Simulation summary

r2SCAN ΔSCF on r2SCAN+rVV10 geometries predicts that a surface Mo atom (bonded to 10 Mo, and to Si of the adsorbate; level with the adsorbate-free surface's top heavy atom; one of 2 alike) beside reacted SiH3 (split into SiH (on Mo) and 2 × H (on Mo)) on bare Mo(110) (coverage 0.89 per nm²) (remark: its lab check passed, but had no case like this; other products may be lower) has an EB(Mo 3d5/2) (EF = 0, calibrated to one experimental line) of 227.61 eV, a Mo 3d5/2 binding energy shift relative to the substrate peak of -0.28 eV, a Mo 3d5/2 initial-state shift vs. the substrate line of -0.25 eV and a screening component of the substrate-referenced molybdenum 3d5/2 binding-energy shift of -0.03 eV. DLPNO-CCSD(T)/CBS//B3LYP-D4 plus ωB97M-V/SMD solvation gives the aqueous cleavage of the Ge-Ge bond of GeH2(GeH3)-GeH3 (a cluster model of germanium) by water (no further explicit waters, etchant at 1 mol/L, direct path with no adduct) (remark: this method missed its lab check; the change with temperature is unreliable; ωB97M-V's barriers for Ge and SiGe are far above those from measured etch rates) a log10 of the pseudo-first-order Eyring rate constant per bond in s⁻¹ at 80 °C in pure water of -19.1 and a log10 of the pseudo-first-order Eyring rate constant per bond in s⁻¹ at 160 °C in pure water of -13.9. transition-state theory on r2SCAN+rVV10 with RPBE's prefactor predicts that a single Ti adatom on Ni(111) under 1.5% of biaxial tension (remark: not checked against measurements; only a scale, as the barrier is under 3 kT) has a single-path hopping rate in the most favourable direction at 250 °C of 1.5e+11 s⁻¹ and a single-path hopping rate in the most favourable direction at 400 °C of 2.9e+11 s⁻¹. ωB97X-D3(BJ) predicts that the gas-phase abstraction Ru(cymene)(chd) + OH → Ru(cyclo[CH2CHCHCHCHCH])(cymene) + H2O (chd: 1,3-cyclohexadiene, cymene: p-cymene) has a C–H interatomic distance for the bond that reacts in the first reactant of 1.11 Å, a first-reactant Mayer bond order for the C–H bond that undergoes reaction of 0.93, a net charge on the Ru atom in reactant 1 by Hirshfeld partitioning of 0.32 e and a reaction-centre C charge in the first reactant by Hirshfeld partitioning of -0.08 e. r2SCAN+rVV10 predicts that the band of the bend of OH bonded to Ga (mixed with the Mo-O stretch of OH bonded to Mo; one mode per cell) at the reacting site after the step O-MoO2Cl* + H2O → O-MoO2(OH)* + HCl (earlier: MoO2Cl2 binds at O-H and loses Cl as HCl) on a-InGaZnO₄ surface at a coverage of 6.9 OH/nm² (in-plane cell area of 1.2 nm²) (remark: one small patch, and a learned potential made the glass; the product may have lower forms) has a relative contribution of the named vibration to the band of 39 %. rev-vdW-DF2 gives fluorine occupying one selenium site in a single layer of 2H-WSe₂ in vacuum with both in-plane lattice constants reduced by 2% (remark: not checked against measurements) a formation enthalpy of the neutral defect with respect to F₂(g) and Se(s) of -0.60 eV. DD-r2SCAN gives nitrogen at the oxygen position next to germanium at the yttrium position (N(O)–Ge(Y)) in cubic Y₂O₃ (charge-state-specific ground-state geometry) (remark: not checked against measurements) a lowest principal elastic dipole moment at charge 0 (positive sign: defect expands the lattice) of -11.4 eV, a second-largest principal component of the elastic dipole tensor for charge state 0 (positive if the defect expands the lattice) of -10.6 eV and a largest eigenvalue of the defect force-dipole tensor at charge 0 (positive when the defect expands the lattice) of -6.1 eV. r2SCAN with HSE06 band edges gives rhodium at the zirconium position (Rh(Zr)) in HfZrO₄ (space group P2₁, #4) (atomically ordered alloy) a zero-phonon energy for hole capture at a centre of charge -2 of 3.60 eV, a Franck–Condon shift for hole capture at charge -2 of 1.30 eV, an average vibrational quantum for hole capture by a center of charge -2 of 48 meV, a lower bound on the Huang–Rhys factor S for hole capture in charge state -2 of 26.9, a classical hole capture barrier (q = -2) of 1.02 eV and an emission linewidth at 300 K for hole capture by the -2 charge state of 0.69 eV. HSE06 ΔSCF on r2SCAN+rVV10 geometries gives an O atom (in C2H4O2; bonded to H and C) of reacted acetic acid (inserted into a surface Si-Si bond) on clean Si(111)-(2×2) adatom–rest-atom surface (0.65 nm⁻² coverage) (remark: not checked against measurements; the real surface's full reconstruction is left out; other products may be lower) an O 1s core-electron binding energy shift (ΔCEBE) relative to the O with bonded neighbours H and C in AcOH vapour of -3.57 eV. LAK on r2SCAN geometries gives an O atom (bonded to 1 In and 2 Ga; 2.68 Å from the defect) at interstitial H (charge -1; as H on metal; nearest metals In at 1.8 Å, In at 2.0 Å, Ga at 3.2 Å, Zn at 3.3 Å and Ga at 3.5 Å) in amorphous indium gallium zinc oxide with an atomic ratio of In:Ga:Zn = 3:1:1 (remark: such values missed their lab check; a learned potential made the glass; usually not the lowest form at this charge) an oxygen-17 quadrupolar coupling C_Q of 5.36 MHz. r2SCAN+rVV10 predicts that a loss peak (mostly the O-H stretch of OH bonded to Si; the higher in wavenumber of 2 such) in the infrared difference spectrum (after less before, reacting groups only, field normal to the surface, 20 cm-1 line width) of the step O-H* + Si(nPr)(OMe)3 → O-Si(OMe)3* + C3H8 on a-SiO₂ surface at a coverage of 4.1 OH/nm² (in-plane cell area of 1.5 nm²) (remark: not checked against measurements; one small patch, and a learned potential made the glass; the product may have lower forms) has an IR intensity loss per cell (equivalent single line of the same peak height) of 60 km/mol. rev-vdW-DF2 gives the reaction RuH₂(PF₃)₄* → RuH(PF₃)₄* + H* on Al-terminated RuAl(100) precovered with 13.6 H per nm² (in-plane cell area 1.61 nm²) (remark: this method missed its lab check on clean surfaces' barriers; any barrier to entering the layer is left out; only an estimate, as no saddle converged) a transition-state energy referenced to the vapour-phase reactant of -1.37 eV. r2SCAN gives an O atom (neighbours Ga at 1.82 Å (which has 4 O), In at 2.13 Å (6 O), In at 2.19 Å (6 O); 3.36 Å from the defect) at an O vacancy (charge +2; the missing O was bonded to 1 In and 2 Ga; nearest metals In at 2.3 Å, Ga at 2.3 Å, Ga at 2.4 Å, In at 2.9 Å and In at 3.4 Å) in amorphous indium gallium zinc oxide with an atomic ratio of In:Ga:Zn = 3:2:1 (remark: such values missed their lab check; a learned potential made the glass; includes a lasting rearrangement of the glass; the sign means little, as η is near 1) an oxygen-17 quadrupolar coupling C_Q of 5.27 MHz and an EFG tensor asymmetry of 0.99. HSE06 on r2SCAN+rVV10 geometries predicts that P-substituted zinc blende Al₀.₇₅Sc₀.₂₅N (2.08% of anion sites) (fully relaxed, single Al₃₆Sc₁₂PN₄₇ SQS) (remark: not checked against measurements) has a relative energy with respect to the wurtzite phase of 103.1 meV per formula unit. PBEsol on r2SCAN geometries predicts that vacancy-mediated migration of rhenium in IrAl (space group Pm3̄m, #221) (occupying the Al lattice site, associated with a missing Al atom) (remark: the same calculation in r2SCAN missed its lab check; an upper bound) has an extrinsic diffusion activation energy (fixed vacancy concentration) of 2.46 eV. PBEsol on rescaled r2SCAN geometries predicts that a free-standing 1.21 nm thick (110) film of Rh (space group Fm-3m) (9 atomic layers, with 9.8 H atoms/nm² adsorbed in an ordered layer on the top face, 300 K, current along [1-10]) (remark: not checked against measurements; functionals differ widely on its moments) has a Sharvin conductance per unit width with EF shifted by -0.2 eV of 24.8 G₀/nm, a Sharvin conductance per unit width with EF shifted by -0.1 eV of 24.2 G₀/nm, a Sharvin conductance per unit width with EF shifted by +0.1 eV of 24.4 G₀/nm and a Sharvin conductance per unit width with EF shifted by +0.2 eV of 27.3 G₀/nm. transition-state theory with Eckart tunneling on PBE0-D3(BJ)//ωB97X-D3(BJ) gives the gas-phase protolysis TiHCpCl2 + H2 → TiH2CpCl + HCl (remark: the same calculation in ωB97M-V missed its lab check on rates) a base-10 logarithm of the limiting high-pressure rate constant k∞ in cm³ molecule⁻¹ s⁻¹ at 100 °C of -34.7, a base-10 logarithm of the limiting high-pressure rate constant k∞ in cm³ molecule⁻¹ s⁻¹ at 200 °C of -29.8, a base-10 logarithm of the limiting high-pressure rate constant k∞ in cm³ molecule⁻¹ s⁻¹ at 300 °C of -26.5 and a base-10 logarithm of the limiting high-pressure rate constant k∞ in cm³ molecule⁻¹ s⁻¹ at 400 °C of -24.3. RPBE//rev-vdW-DF2 gives RuO4 adsorbed on Ru/Si-terminated CsCl-type RuSi(110) precovered with 12.3 H per nm² (0.97 nm² cell) (remark: the same calculation in rev-vdW-DF2 missed its lab check on clean surfaces; the surface itself rearranges; the layer rearranges into a higher form than its reference, and a lower one may exist; an adsorbed state may be short-lived) an adsorption energy, with more negative values meaning stronger binding of -2.69 eV and a weakening of adsorption relative to the clean surface (positive if weaker) of 0.46 eV. optB88-vdW//rev-vdW-DF2 gives SiHF_ads on iridium (100) (remark: the same calculation in rev-vdW-DF2 missed its lab check) a formation energy w.r.t. HF(g) + SiH₄(g) + H₂(g) of -3.17 eV. PBEsol on r2SCAN+rVV10 geometries predicts that Sr in place of Hf at the head-to-tail 90° domain wall on (011) in polar orthorhombic (Pca21) HfO2 (a twin that exchanges b and c, by the operation (a,c,b), charge -2, defect at (0, 0, 0) of the non-polar parent's cell, one defect per 74 Å² of wall, wall moving with oxygen staying in its cation tetrahedron) (remark: not checked against measurements) has a DW migration barrier, defect-free, same wall area of 0.079 eV. r2SCAN predicts that Cu migration by the vacancy mechanism in PtAl2 (space group Fm-3m) (on Al's site, paired with a vacancy of Al) (remark: not checked against measurements) has a solute–vacancy binding energy (positive = attractive) of -0.01 eV. HSE06 gives Sc on Al's site next to Zr on Al's site in wurtzite AlN (space group P63mc) (charge -1, spin 1, about Cs symmetry, nucleus: Al with 4 N at 1.80 to 1.91 Å, 3.2 Å from the atom with the most spin, mean of 2 alike) (remark: the isotropic part lacks core polarization) a principal ²⁷Al hyperfine coupling of smallest magnitude of 10.1 MHz, an intermediate-magnitude principal value of the ²⁷Al hyperfine tensor of 11.0 MHz and a largest-magnitude principal value of the ²⁷Al hyperfine tensor of 12.7 MHz. HSE06 on r2SCAN geometries predicts that an O atom (bonded to 1 In and 2 Ga; 3.44 Å from the defect) at an O vacancy (charge +2; the missing O was bonded to 1 In and 2 Ga; nearest metals Ga at 2.3 Å, Ga at 2.4 Å, In at 2.6 Å, Zn at 2.8 Å and Ga at 3.1 Å) in amorphous indium gallium zinc oxide with an atomic ratio of In:Ga:Zn = 2:3:1 (remark: such values missed their lab check; a learned potential made the glass; includes a lasting rearrangement of the glass) has an oxygen-17 quadrupolar coupling C_Q of 5.86 MHz. HISS gives interstitial O near the interface of amorphous ZrO2 on amorphous Al2O3 (5.1 Å into the amorphous Al2O3 from interface 2, bonded to 2 O at charge +2, bonded to 3 Al at charge -2) (remark: one site in one model; shallow levels aren't counted; the defect moves or rebonds away from this site; its depth differs with its charge) a thermodynamically stable charge state with EF at the valence band maximum of amorphous ZrO₂ of 2 e and an equilibrium charge state at EF = EC in a-ZrO₂ of -2 e. r2SCAN+rVV10 gives the etch step CH3F(g) → CH3 (on 2 Cu) + F (on 2 Cu) (CH3F breaking its C-F bond) on Cu(110) at zero adsorbate coverage (surface area of 1.08 nm² per cell) (remark: not checked against measurements) a binding energy of the reactant on the surface before reaction (negative if bound) of -0.35 eV, a reaction energy referenced to the separated reactants of -1.35 eV and an energy of the lowest-lying product found for the same dissociation relative to the separated reactants (connectivity may differ from that written) of -1.59 eV. r2SCAN+rVV10 predicts that HfO₂ + 6.25 at.% Er (cation basis), orthorhombic Pbca, antipolar, with 1.56% of O sites empty to balance the dopant charge (0% biaxial strain relative to the polar phase's (001) plane, lowest-energy orientation for this phase, one Hf₃₀Er₂O₆₃ SQS cell) has a mean atomic charge of Er from Bader analysis of 2.22 e, a mean atomic charge of Hf from Bader analysis of 2.73 e and a mean atomic charge of O from Bader analysis of -1.37 e. PBE0-D3(BJ)//ωB97X-D3(BJ) predicts that the pre-reaction complex of the gas-phase ligand exchange Pt(CH₂CHCH₂)₂ + Ga(CH₃)₃ → Pt(CH₂CHCH₂)(CH₃) + Ga(CH₂CHCH₂)(CH₃)₂ (spin-zero state) (remark: not checked against measurements) has a H(298 K) − ΣH(free reactants, 298 K) of -37.0 kJ/mol. binary-encounter-Bethe (BEB) theory on G0W0 levels//ωB97X-D3(BJ) predicts that gaseous GaMe(NHMe) (name: methyl(methylamido)gallium) (remark: this method missed its lab check) has a peak electron-impact total ionization cross section (TICS) of 12.6 Å². HSE06 predicts that a phosphorus-on-indium antisite defect (P(In)) in zinc blende InP (space group F4̄3m, #216) (charge +1, spin 1/2, about C3v symmetry, nucleus: In with 4 P at 2.54 to 2.61 Å, 6.44 Å from the atom with the most spin, mean of 3 alike) (remark: its structure isn't quite that of the measured centre; the isotropic part lacks core polarization) has a Fermi contact hyperfine parameter a of ¹¹⁵In of 98.2 MHz and an axial hyperfine parameter b for indium-115 (with A∥ = a + 2b) of 5.31 MHz. PBEsol predicts that a gold interstitial defect (Auᵢ) in hexagonal La₂O₃ (space group P3̄m1, #164) (ground-state configuration along the migration path) (remark: a rival form or path lies close; not checked against measurements) has a lowest eigenvalue of the elastic dipole tensor in charge state +1, with the Fermi level at the VBM (positive for lattice expansion) of 13.1 eV, an intermediate principal component of the defect elastic dipole in charge state +1, Fermi energy at the valence-band maximum, positive for a defect that expands the host of 14.9 eV and a largest elastic dipole eigenvalue at charge +1, Fermi energy at the valence-band maximum (positive if the lattice expands) of 30.6 eV. LDA on r2SCAN+rVV10 geometries predicts that a (101̄0) slab in vacuum with 6 cation layers cleaved from bulk wurtzite GaN (space group P6_3mc) (2×1 surface cell, no adsorbates) (remark: not checked against measurements) has a surface energy per unit area (mean of both faces) of 1.92 J/m2, an energy relative to bulk wurtzite (P63mc) of 329.2 meV per cation and a magnitude of the vacuum potential step across the slab of 0.00 eV. r2SCAN predicts that strontium at the barium position (Sr(Ba)) in tetragonal BaTiO₃ (space group P4mm, #99) (remark: the perfect host is probably unstable at 0 K) has a strontium Bader net charge at a total defect charge of 0 of 1.64 e.